Calculated properties

| Compound | Space group | Theory | Calculated band gap [eV] | experimental value |
|---|---|---|---|---|
| ZnIr2Y2 | C2/c, No. 15 | r2SCAN | 0.00 | - |
| PtO4 | C2/m, No. 12 | HSE06 | 3.42 | - |
| MgNa2GeSe4 | I-42m, No. 121 | HSE06 | 2.52 | - |
| Fe2Cu2Y4Sr2O13 | C2/c, No. 15 | r2SCAN+U | 1.06 | - |
| C4H5CdClN2O3 | P21/c | HSE06 | 5.35 | - |
| wurtzite BeO | P63mc, No. 186 | HSE06 | 9.58 | band gap 10.5 eV (300 K, average over anisotropy) |
| CuTlIF2 | P21/m, No. 11 | r2SCAN | 0.60 | - |
| GaCaAs | Cmcm, No. 63 | HSE06 | 0.00 | - |
| Rb2Fe2US4 | C2/m | HSE06 | 0.00 | - |
| AgNi2AuO4 | P-6m2 | HSE06 | 0.00 | - |
| HgCuNa2Cl6 | P1, No. 1 | HSE06 | 2.71 | - |
| Ti2NpNa3S6 | C2/m, No. 12 | HSE06 | 0.81 | - |
| Rb3ZnF7 | P4/mbm | HSE06 | 0.32 | - |
| Pt3Mg2Ge | R-3m, No. 166 | r2SCAN | 0.00 | - |
| PdCuLiF6 | P42nm, No. 102 | r2SCAN | 0.00 | - |
| Co2TaSc | P4/mmm, No. 123 | r2SCAN | 0.00 | - |
| CsAgC2 | P42/mmc | r2SCAN | 2.69 | - |
| La3PTe2 | Immm | HSE06 | 0.00 | - |
| PtGa8O8 | Fm-3m | HSE06 | 2.89 | - |
| TiH2I3 | P63/mmc | HSE06 | 2.17 | - |
| SnK4O4 | P-1, No. 2 | HSE06 | 4.01 | - |
| Au3BaKH6 | R3, No. 146 | HSE06 | 3.18 | - |
| InEuI3 | Cmcm, No. 63 | r2SCAN+rVV10 | 0.89 | - |
| BaFeAs2O8 | C2, No. 5 | HSE06 | 2.24 | - |